First-principles data

With PBEsol ΔSCF on HSE06 geometries, we obtain for a Zr atom (bonded to 6 O at 1.99 to 2.79 Å and 1 Cl at 2.50 Å; bonded to the added Cl; 1.5 Å into the orthorhombic Hf0.5Zr0.5O2 from the interface) at an O vacancy with added Cl (charge +1; 0.1 Å into the amorphous SiO2 from the interface) in a stack of orthorhombic Hf0.5Zr0.5O2(100) on amorphous SiO2 (remark: atoms' shifts narrowly missed their lab check; one small model of the interface; the alloy is an ordered stand-in) a Zr 3d core-level shift vs. the average line in pristine orthorhombic Hf0.5Zr0.5O2 of 0.30 eV, an initial-state part of the Zr 3d shift relative to the mean line inside the orthorhombic Hf0.5Zr0.5O2 without the defect of 0.26 eV and a Zr 3d ΔBE, final-state part (ref. mean line inside defect-free o-Hf0.5Zr0.5O2) of 0.04 eV.